r2SCAN with HSE06 band edges predicts that interstitial H in Mo<sub>2</sub>O<sub>11</sub>P<sub>2</sub> (Pnma) has an ε(+1/0) − E<sub>v</sub> of 3.25 eV and an E<sub>c</sub> − ε(+1/0) of 0.96 eV. r2SCAN with HSE06 band edges predicts that O vacancy in Y2Mo4O15 (P21/c) (site 4e at 0.28 0.65 0.08) (remark: further charges may be stable) has an ε(+2/+1) − E<sub>v</sub> of 2.85 eV and an E<sub>c</sub> − ε(+2/+1) of 1.95 eV. r2SCAN with HSE06 band edges gives interstitial H in Bi<sub>2</sub>O<sub>6</sub>ZnZr (R3) an ε(+1/−1) − E<sub>v</sub> of 3.03 eV and an E<sub>c</sub> − ε(+1/−1) of 1.23 eV. r2SCAN predicts that the Ca-Mg pair (Ca<sub>Al</sub>–Mg<sub>Al</sub>) in wurtzite aluminium nitride has an ε(+1/0) − E<sub>v</sub> of -0.09 eV, an ε(0/−1) − E<sub>v</sub> of 0.49 eV and an ε(−1/−2) − E<sub>v</sub> of 1.45 eV. HSE06 gives a C dopant on an As site in As<sub>4</sub>Ga<sub>4</sub>HgSe (R3m) (3a (0, 0, 0.85)) an ε(0/−1) − E<sub>v</sub> of 0.02 eV and an E<sub>c</sub> − ε(0/−1) of 0.96 eV. r2SCAN with HSE06 band edges predicts that a Cl dopant on an O site in HKO<sub>8</sub>P<sub>2</sub>Zr (P2/c) (Wyckoff position 4g (0.25, 0.29, 0.21)) has an ε(+1/−1) − E<sub>v</sub> of 4.39 eV and an E<sub>c</sub> − ε(+1/−1) of 1.79 eV. r2SCAN with HSE06 band edges predicts that a P dopant on an O site in zirconium oxide (Pca2<sub>1</sub>) (4a (0.13, 0.43, 0.36)) (remark: further charges may be stable) has an ε(+3/+1) − E<sub>v</sub> of 2.83 eV, an E<sub>c</sub> − ε(+3/+1) of 2.66 eV, an ε(+1/−1) − E<sub>v</sub> of 3.21 eV and an E<sub>c</sub> − ε(+1/−1) of 2.29 eV. HSE06 predicts that Ba vacancy in BaSm2PtO5 (P4/mbm) (remark: further charges may be stable; 4f levels left out) has an ε(−1/−2) − E<sub>v</sub> of 0.62 eV and an E<sub>c</sub> − ε(−1/−2) of 3.28 eV.